DFT results

PBEsol run on BaTiTe₃ in P6₃/mmc, no. 194 finished: N(E) within ~0.2 eV of EF = 0.451 states/eV per atom
LDA run on PtPb₂ in I4/mcm, no. 140 finished: N(E) within ~0.2 eV of EF = 0.542 states/eV per atom
rev-vdW-DF2 run on Ge₂InGaTe₅ in P3m1, no. 156, (0001) biaxial strain, ε = +1.5% (remark: doubtful) finished: N(E) within ~0.2 eV of EF = 0.329 states/eV per atom
LDA run on Pd₃In₄ in I4/mmm, no. 139, cell parameters taken from Ag₃In₄ finished: N(E) within ~0.2 eV of EF = 0.497 states/eV per atom